Compound & Space group & Case & Theory & Remark & Result & measured \\
\hline
hexagonal SnCu2Zr & P6_3/mmc, no. 194 & point defect Ta_{Zr}, 1-in-8 replacement & r²SCAN+SOC & - & density of states within about 0.4 eV of the Fermi level 0.368 states/eV per atom & - \\
tetragonal Al8NiZr2 & P4/mmm, no. 123 & - & HSE12s & - & density of states within about 0.4 eV of the Fermi level 0.319 states/eV per atom & - \\
tetragonal Nb2ScSi2 & P4/mbm, no. 127 & (100) facet, thickness t = 13.7 Å & HISS & - & computed band gap 0.0 eV & - \\
cubic TcCa2LiH6 & Fm-3m, no. 225 & point defect Mo_{Tc}, 1-in-4 replacement & r²SCAN+rVV10 & doubtful: the run may have ended in a false, metastable or unconverged electronic or spin state & computed widest gap near the Fermi level 1.666 eV; computed gap between filled and empty levels 0.000 eV & - \\
Sn2Ge2S3Se5 & - & Ga substituting for Ge (next to 2 S and 4 Se) in a sheet, 1 in 4 & r²SCAN & - & lattice constant a 6.381 Å; lattice constant b 7.231 Å; height between the outermost atoms 3.139 Å; mean distance from the doped site to its 6 nearest neighbours 2.575 Å; change in area per atom -0.658 % & - \\
t-hafnium(IV) oxide & - & vanadium incorporated on the Hf sublattice, doped with 12.5% vanadium & B1WC & - & computed widest gap near the Fermi level 2.238 eV; computed gap between filled and empty levels 2.238 eV; net spin moment of the cell 1 μB; largest spin moment on one atom 0.957 μB & undoped HfO2 (phase not stated): band gap 5.8 eV (approximate value) \\
orthorhombic Pd3PtLa4 & Pmm2, no. 25 & neutral point defect V_{La} (next to 3 Pd and 4 Pt), 32 atoms per supercell & PBEsol & - & density of states within about 0.4 eV of the Fermi level 0.721 states/eV per atom & - \\
NbHf2Te6 & - & neutral point defect V_{Te} (next to 1 Hf and 2 Nb) in a sheet, 27 atoms per supercell & r²SCAN & - & height between the outermost atoms 3.765 Å; mean outward shift of the defect site's first shell of neighbours 0.448 Å; largest shift of a host atom 0.537 Å & - \\
hexagonal AgScGe & P-6m2, no. 187 & (11-20) facet, thickness t = 6.5 Å & r²SCAN & - & surface energy 1.3 J/m² & - \\
orthorhombic Pd3S & Cmcm, no. 63 & point defect Ag_{Pd} (9-fold site), 1-in-24 replacement & HSE06 & - & density of states within about 0.4 eV of the Fermi level 0.299 states/eV per atom & - \\
U2N2Te & I4/mmm & S substituting for N, 1 in 10 & r²SCAN & doubtful: it includes the strain energy of another functional's geometry & substitution energy 2.1 eV & - \\
cubic ruthenia (RuO2) & Pa-3, no. 205 & - & PBEsol+DMFT & - & largest lasting moment of a d shell in the paramagnet 0.529 μB; largest instantaneous moment of a d shell 1.678 μB & - \\
cubic RuNaRb2F6 & Fm-3m, no. 225 & (110) facet, thickness t = 6.0 Å & r²SCAN+D3(BJ) & - & electron affinity 3.3 eV & - \\
Pd3Tl2Se2 & R-3m & - & PBEsol & - & density of states within about 0.4 eV of the Fermi level 0.503 states/eV per atom & - \\
trigonal PtSrTeO6 & P312, no. 149 & - & MACE-MPA-0 (machine-learned potential) & - & lowest optical phonon at the zone centre (negative if imaginary) 113.8 cm⁻¹ & - \\
magnesium metasilicate post-perovskite & - & point defect Se_{Mg}, doped with 16.7% selenium & r²SCAN & - & computed widest gap near the Fermi level 2.657 eV; computed gap between filled and empty levels 2.657 eV & undoped MgSiO3 (enstatite, Pbca): band gap 8.8 eV (300 K, normal-incidence specular reflectance) \\